First-principles data

Task: estimate the GGA-PBE result for Si7Ge (Cm).
Answer: theoretical density 2.677 g/cm3, mean nearest-neighbor separation 2.372 angstrom, lattice parameter a 14.46 angstrom, b-axis lattice constant 3.883 angstrom, c 6.713 angstrom and lattice parameter β (conventional cell) 117.6 degrees

Q: What does LDA give for a neutral Sb vacancy in a sheet of BiSbSe2Te (20-atom cell) (remark: doubtful)?
A: The work function is 5.73 eV.

Task: estimate the HSE06+D3(BJ) result for Cu at the Zn position in Sn$_{2}$ZnMgO$_{6}$ (R3) (substituted fraction x = 1/4) (remark: doubtful).
Answer: computed largest eigenvalue gap in the neighborhood of the Fermi level 2.032 eV

Q: What does GGA-PBEsol give for N at the O position (site 2 of 4) in CdMgS$_{2}$O$_{8}$ (Amm2) (doped with 12.5% nitrogen)?
A: The net magnetic moment of the simulation cell (spin only) is 1 μ_B and the maximum local spin moment is 0.515 μ_B.